1. Mg$_3$Y$_3$CuGe$_2$ [P-62m]: MS-PBEl (remark: doubtful) density of states within about 0.2 eV of the Fermi level 0.271 states/eV per atom
2. Zr2Co2Sn [Cmmm], (110) surface, 7.4 Å film: DFT (LDA) density of states within about 0.2 eV of the Fermi level 0.756 states/eV per atom
3. NbMoSi(10-10) surface [P-62m], 6.0 Å thick layer: hybrid DFT (HSE06) density of states within about 0.2 eV of the Fermi level 0.443 states/eV per atom
4. La$_6$Ag$_5$Al, (010) film, ~8 Å thick ({110} of the parent cubic lattice), outermost Ag replaced by Mg: DFT (PBEsol) (remark: doubtful) density of states within about 0.2 eV of the Fermi level 1.235 states/eV per atom
5. Sc$_3$O [P6$_3$22]: DFT (LDA) density of states within about 0.2 eV of the Fermi level 1.461 states/eV per atom
6. V2MoMn [F-43m]: DFT (r2SCAN) density of states within about 0.2 eV of the Fermi level 0.560 states/eV per atom, mean Fermi velocity 4.819 10⁵ m/s
7. Pt$_3$Ni$_4$(010) surface [Immm], 5.4 Å thick layer: WC density of states within about 0.2 eV of the Fermi level 1.508 states/eV per atom, spin polarisation near the Fermi level -60.07 %, largest spin moment on one atom 0.855 μB
8. Au$_4$Cu$_4$Ge(001) surface [I4/mmm], 7.5 Å thick layer: DFT (PBEsol) (remark: doubtful) density of states within about 0.2 eV of the Fermi level 0.315 states/eV per atom